Calculated properties

Zr(NEtMe)4 adsorbed on bare hexagonal La2O3(0001), coverage 0.83 per nm², intact by ωB97M-V//r2SCAN+rVV10 (remark: not checked against measurements) → ΔE$_{ads}$ (negative means binding) -2.91 eV
Ni(111)/Pca2_1-HfO$_{2}$(111)/Ni(111) junction in short circuit, 6 cation planes thick, fcc Ni strained to fit the film, abrupt single-domain model, polarization counted from cubic fluorite, planes counted from the interface that the polarization points away from by r2SCAN+rVV10 (remark: not checked against measurements) → N(E$_{F}$) in cation plane 1 0.043 per eV per cation, N(E$_{F}$) in cation plane 2 0.0024 per eV per cation, N(E$_{F}$) in cation plane 3 0.00016 per eV per cation, N(E$_{F}$) in cation plane 4 0.00022 per eV per cation, N(E$_{F}$) in cation plane 5 0.0040 per eV per cation, N(E$_{F}$) in cation plane 6 0.076 per eV per cation
amorphous In-Ga-O with In:Ga = 1:2, O atom (bonded to 1 In and 3 Ga; 2.62 Å from the defect) at interstitial H (charge +1; as a hydroxyl; nearest metals Ga at 2.3 Å, In at 2.4 Å, In at 2.6 Å, Ga at 2.7 Å and In at 2.9 Å) by LAK on r2SCAN geometries (remark: such values missed their lab check; a learned potential made the glass) → ¹⁷O quadrupolar coupling constant C_Q 1.98 MHz
bulk diffusion of W in Ir by RPBE (remark: the same calculation in r2SCAN missed its lab check) → substitutional tungsten energy relative to the most stable tungsten state there 0.00 eV, substitutional tungsten–iridium vacancy pair energy relative to the most stable tungsten state there 1.50 eV
amorphous Al2O3 with 7.2 OH per nm², C atom (in a molecule with no bond to the surface; bonded to 2 C and F; one of 2 alike) of intact adsorbed hexafluorobutadiene, coverage 0.90 per nm² by r2SCAN ΔSCF on r2SCAN+rVV10 geometries (remark: not checked against measurements; one small patch, and a learned potential made the glass; the surface is metastable, as it has a lower form) → core-level C 1s binding-energy shift relative to C bonded to 2 C and F in gaseous C$_{4}$F$_{6}$ -1.41 eV, initial-state part of the C 1s shift (relative to C bonded to 2 C and F in gaseous C4F6) -0.46 eV, final-state (screening) part of the C 1s shift (relative to C bonded to 2 C and F in gaseous C4F6) -0.95 eV
C-doped BP (F-43m, 6.25% of P sites substituted, 2.7×10²¹ cm⁻³), periodic array of neutral dopants, at the undoped r2SCAN lattice, no spin-orbit coupling by r2SCAN (remark: not checked against measurements) → folding-corrected band slope dE/dk at the Fermi surface relative to the undoped band's 0.99, spectral weight retained by the unfolded band at E$_{F}$ 98 %, contribution of carbon orbitals to the band on the Fermi surface (FS) 4.2 %, host band weight on the substitution site before doping (at the Fermi surface) 3.6 %
single Sn adatom on uncoated InAs(110) by r2SCAN+rVV10 (remark: the adatom is metastable, as it's lower once it enters or rearranges the surface) → shortest interatomic distance to As at the equilibrium adsorption site (lowest in energy) 2.91 angstrom, adatom height at the lowest-energy site, relative to the outermost atom of the clean surface 0.87 angstrom, net Bader charge at the lowest-energy adsorption site 0.30 e, absolute Hirshfeld spin moment of the adatom at its most stable site 0.00 μB
amorphous Ga2O3, Ga atom (bonded to 4 O; 3.60 Å from the defect) at interstitial H (charge +1; as a hydroxyl; nearest metals Ga at 2.4 Å, Ga at 2.5 Å, Ga at 2.5 Å, Ga at 2.6 Å and Ga at 3.0 Å) by r2SCAN (remark: such values missed their lab check; a learned potential made the glass) → quadrupole interaction constant C_Q of the ⁷¹Ga nucleus -7.8 MHz, electric field gradient asymmetry parameter 0.43
Sb(N(CH$_{3}$)$_{2}$)3 + CH$_{3}$ → Sb(CH$_{3}$NCH$_{2}$)(N(CH$_{3}$)$_{2}$)2 + CH$_{4}$ in the gas phase by PBE0-D3(BJ)//ωB97X-D3(BJ) → Δ$_{r}$H(298 K) -64.0 kJ mol⁻¹
isolated W adatom on Ru(0001) whose top layer contains Mg at a fraction of 1/4 by PBEsol (remark: not checked against measurements; the added element's arrangement is assumed) → minimum activation energy for surface diffusion by hopping 2.604 eV, E$_{a}$ for exchange with a surface atom 2.948 eV
4H-SiC(11-20) with an overlayer of SiO$_{2}$, C atom (bonded to 1 C at 1.53 Å and 3 Si at 1.94 to 1.99 Å; 1.7 Å from the defect's centre; 5.4 Å into the 4H-SiC from the interface) at a Si vacancy (charge +2; 5.3 Å into the 4H-SiC from the interface) in a stack by HSE06 ΔSCF (remark: atoms' shifts narrowly missed their lab check; one small model of the interface; atoms move off their sites) → C 1s chemical shift relative to the same atom in the absence of the defect 1.80 eV
4H-SiC (P6$_{3}$mc), Mg$_\text{Si}$-P$_\text{Si}$ associate, 4H polytype, charge +1, spin 1, on the quasi-cubic site of Si and the quasi-cubic site of Si, about C1 symmetry, nucleus: P with 4 C at 1.75 to 1.83 Å, part of the defect, 3.79 Å from the atom with the most spin by PBEsol on HSE06 geometries (remark: the isotropic part lacks core polarization; in a test radical the isotropic part was over 25% off the all-electron value) → A$_{iso}$(³¹P) -3.64 MHz, b(³¹P) (A∥ = a + 2b) 0.35 MHz
an O vacancy near the interface of SiO2 on Si0.75Ge0.25(001) strained to Si, 2.0 Å into the amorphous SiO2 from interface 1, total charge +1, reaction: among the atoms of Si-H-Si, a step that breaks Si-H and forms Si-Si and O-H by HSE06 + transition-state theory with a kT/h prefactor (remark: one path at one site in one model; a more direct path may be much lower; the products have a lower arrangement; not checked against measurements) → log10 of the ZPE-corrected reverse rate constant in s⁻¹ at 125 °C -7.1, log10 of the ZPE-corrected reverse rate constant in s⁻¹ at 400 °C 1.3
La-doped, O-deficient tetragonal HfO$_{2}$ (P42/nmc) with La on 12.5% of cation sites and compensating vacancies on 3.12% of O sites, clamped to the polar phase's (001) plane at +2% biaxial strain, in its own lowest orientation, one quasi-random Hf28La4O62 cell by r2SCAN+rVV10 (remark: the tetragonal cell is distorted, and is tetragonal only on average) → average transverse effective charge Z*$_{T}$ of La 4.21 e, average transverse effective charge Z*$_{T}$ of Hf 5.15 e, average transverse effective charge Z*$_{T}$ of O -2.60 e
Cu (Fm-3m), ordered alloy formed by replacing 1 out of every 16 Cu atoms with In, neutral Cu15In cell of symmetry Im-3m, in tension along [110], other stresses relaxed by r2SCAN → transverse strain ε$_{⊥}$ orthogonal to [001] and the load under an applied tensile strain of 1% 0.2 %, transverse strain ε$_{⊥}$ orthogonal to [001] and the load under an applied tensile strain of 2.5% 0.4 %, transverse strain ε$_{⊥}$ orthogonal to [001] and the load under an applied tensile strain of 5% 1.1 %, transverse strain ε$_{⊥}$ orthogonal to [001] and the load under an applied tensile strain of 6.2% 1.5 %, transverse strain ε$_{⊥}$ orthogonal to [001] and the load under an applied tensile strain of 7.5% 2.0 %, transverse strain ε$_{⊥}$ orthogonal to [001] and the load under an applied tensile strain of 10% 3.8 %
clean CoO(100), reaction CoCl2(NH3)* + NH3(g) → CoCl2(NH3)2* at a top Co atom (originally bonded to 5 O), 1.42 nm² cell by r2SCAN+rVV10 (remark: not checked against measurements) → energy change on ligand uptake -0.53 eV